DFT results

Calculations on tetragonal K2SnCl6 with r2SCAN+rVV10 (remark: has imaginary modes) yield a most imaginary phonon frequency of -22 cm-1, a highest phonon frequency of 339 cm-1 and a highest longitudinal phonon frequency at gamma of 338 cm-1. Calculations on monoclinic Ba6 Bi2 P1 Sb1 (P2_1/c) with r2SCAN+rVV10 (remark: has imaginary modes) yield a most imaginary phonon frequency of -10 cm-1, a highest phonon frequency of 227 cm-1 and a highest longitudinal phonon frequency at gamma of 227 cm-1. Calculations on tetragonal tungsten bronze Ba3Ta5O15 with DFT-r2SCAN (remark: has imaginary modes) yield a most imaginary phonon frequency of -13 cm-1. Calculations on trigonal Ba1 O6 Ru1 V1 (P312) with DFT-r2SCAN (remark: has imaginary modes) yield a most imaginary phonon frequency of -132 cm-1 and a highest phonon frequency of 700 cm-1. Calculations on GaCr3Se5 (C2/m) with DFT-r2SCAN (remark: has imaginary modes) yield a most imaginary phonon frequency of -26 cm-1. With r2SCAN+rVV10, we obtain for cubic CsGeBr3 (remark: has imaginary modes) a most imaginary phonon frequency of -99 cm-1, a highest phonon frequency of 187 cm-1 and a highest longitudinal phonon frequency at gamma of 161 cm-1. With DFT-r2SCAN, we obtain for rhombohedral Br1 F6 Rb1 (R-3m) (remark: has imaginary modes) a most imaginary phonon frequency of -39 cm-1, a highest phonon frequency of 601 cm-1 and a highest longitudinal phonon frequency at gamma of 600 cm-1. With DFT-r2SCAN, we obtain for cubic F6 Ge1 Zn1 (Fm-3m) (remark: has imaginary modes) a most imaginary phonon frequency of -72 cm-1, a highest phonon frequency of 718 cm-1 and a highest longitudinal phonon frequency at gamma of 706 cm-1. Calculations on BaYGaS4 (P21/m) with r2SCAN+rVV10 (remark: has imaginary modes) yield a most imaginary phonon frequency of -80 cm-1, a highest phonon frequency of 425 cm-1 and a highest longitudinal phonon frequency at gamma of 425 cm-1. With DFT-r2SCAN, we obtain for orthorhombic Ag3 F8 Rh1 (C222) (remark: has imaginary modes) a most imaginary phonon frequency of -20 cm-1. Calculations on Zn2O(SO4) (C2/m) with DFT-r2SCAN (remark: has imaginary modes) yield a most imaginary phonon frequency of -50 cm-1, a highest phonon frequency of 1283 cm-1 and a highest longitudinal phonon frequency at gamma of 1282 cm-1. Calculations on tetragonal O3 Sn1 Sr1 (P4/mbm) with DFT-r2SCAN (remark: has imaginary modes) yield a most imaginary phonon frequency of -106 cm-1 and a highest phonon frequency of 776 cm-1. With DFT-r2SCAN, we obtain for SiO2 (Cmcm) (remark: has imaginary modes) a most imaginary phonon frequency of -78 cm-1, a highest phonon frequency of 1287 cm-1 and a highest longitudinal phonon frequency at gamma of 1285 cm-1. With r2SCAN+U, we obtain for monoclinic Ba1 F5 V1 (C2/c) (remark: has imaginary modes) a most imaginary phonon frequency of -15 cm-1, a highest phonon frequency of 663 cm-1 and a highest longitudinal phonon frequency at gamma of 663 cm-1. Calculations on hexagonal Bi1 C1 F1 O3 (P-62m) with DFT-r2SCAN (remark: has imaginary modes) yield a most imaginary phonon frequency of -129 cm-1, a highest phonon frequency of 1576 cm-1 and a highest longitudinal phonon frequency at gamma of 1565 cm-1. With DFT-r2SCAN, we obtain for monoclinic Au1 O6 Rh1 Sr2 (C2/m) (remark: has imaginary modes) a most imaginary phonon frequency of -38 cm-1. Calculations on tetragonal Cr1 F1 Mo1 O4 (P4/nmm) with r2SCAN+U (remark: has imaginary modes) yield a most imaginary phonon frequency of -68 cm-1, a highest phonon frequency of 989 cm-1 and a highest longitudinal phonon frequency at gamma of 975 cm-1. With DFT-r2SCAN, we obtain for monoclinic F7 La1 Si1 (P2_1/m) (remark: has imaginary modes) a most imaginary phonon frequency of -47 cm-1, a highest phonon frequency of 861 cm-1 and a highest longitudinal phonon frequency at gamma of 861 cm-1. With DFT-r2SCAN, we obtain for orthorhombic K2 O4 Ru1 (Pnma) (remark: has imaginary modes) a most imaginary phonon frequency of -47 cm-1, a highest phonon frequency of 870 cm-1 and a highest longitudinal phonon frequency at gamma of 870 cm-1. With DFT-r2SCAN, we obtain for monoclinic La5 O12 Ti2 (C2/m) (remark: has imaginary modes) a most imaginary phonon frequency of -87 cm-1. With DFT-r2SCAN, we obtain for tetragonal Ir1 Zr2 (I4/mcm) (remark: has imaginary modes) a most imaginary phonon frequency of -52 cm-1 and a highest phonon frequency of 239 cm-1. With r2SCAN+U, we obtain for hexagonal SrNiO3 (P6_3/mmc) (remark: has imaginary modes) a most imaginary phonon frequency of -68 cm-1, a highest phonon frequency of 690 cm-1 and a highest longitudinal phonon frequency at gamma of 683 cm-1. Calculations on rhombohedral Mn2 O14 Pr3 Sb3 (R-3m) with r2SCAN+U (remark: has imaginary modes) yield a most imaginary phonon frequency of -71 cm-1 and a highest phonon frequency of 762 cm-1. With DFT-r2SCAN, we obtain for monoclinic F8 La2 Sr1 (Cm) (remark: has imaginary modes) a most imaginary phonon frequency of -26 cm-1, a highest phonon frequency of 456 cm-1 and a highest longitudinal phonon frequency at gamma of 456 cm-1.